PW91 predicts that a (11-20) slab of AsGaInSb (R3m) (4.4 Å film) (remark: doubtful: it includes the strain energy of another functional's geometry) has a surface energy γ of 0.36 J/m2. r2SCAN+SOC predicts that a (11-20) slab of CNNbW (P3m1) (4.4 Å film) (remark: doubtful: it includes the strain energy of another functional's geometry) has a surface energy γ of 3.47 J/m2. PBEsol gives a (001) slab of AlW2 (Fmmm) (6.5 Å film) a surface energy γ of 3.93 J/m2. LDA gives a (111) slab of L12 MnPt3 (Pm-3m) (9.1 Å film) (remark: doubtful: it includes the strain energy of another functional's geometry) a surface energy γ of 2.48 J/m2. MACE-MPA-0 (machine-learned potential) predicts that the (10-10) surface of CoGe2 (P-3m1) (7.9 Å film) has a surface energy γ of 0.58 J/m2. PBE predicts that a (001) slab of FeNiSi2 (P2_1) (13.4 Å film) (remark: doubtful) has a surface energy γ of 2.61 J/m2. LDA predicts that a (11-20) slab of ordered In0.5Ga0.5P (P3m1) (6.0 Å film) (remark: doubtful: it includes the strain energy of another functional's geometry) has a surface energy γ of 0.83 J/m2. PBEsol gives the (10-10) surface of Ti2NbCN2 (P-3m1) (7.9 Å film) (remark: doubtful: it includes the strain energy of another functional's geometry) a surface energy γ of 2.87 J/m2. LDA gives the (11-20) surface of Al5P4As (R3m) (7.8 Å film) (remark: doubtful: it includes the strain energy of another functional's geometry) a surface energy γ of 1.04 J/m2. PBE predicts that a (001) slab of NiPdSi2 (P2_1/m) (5.9 Å film) has a surface energy γ of 1.63 J/m2. Measurements on O2Si (amorphous) find a mean surface energy of 0.26 J/m² (siloxane (Si-O-Si) surface). PBE+D3 gives a (100) slab of α-cristobalite O2Si (10.2 Å film) (remark: doubtful: it includes the strain energy of another functional's geometry) a surface energy γ of 2.03 J/m2. PET-OMat-S (machine-learned potential) gives a (010) slab of Fe3Mn (C2/m) (3.6 Å film) a surface energy γ of 2.62 J/m2. PET-OMAD-S (machine-learned potential) predicts that a (11-20) slab of CMoTi (P3m1) (7.5 Å film) has a surface energy γ of 3.32 J/m2. PBE gives a (11-20) slab of ordered Hg0.5Cd0.5 (R-3m) (14.2 Å film) a surface energy γ of 0.27 J/m2. PET-OMAD-S (machine-learned potential) predicts that the (11-20) surface of PdAu (R-3m) (8.5 Å film) has a surface energy γ of 1.61 J/m2. r2SCAN+rVV10 gives a (110) slab of fluorite-type H2Sc (Fm-3m) (10.0 Å film) (remark: doubtful: it includes the strain energy of another functional's geometry) a surface energy γ of 1.51 J/m2.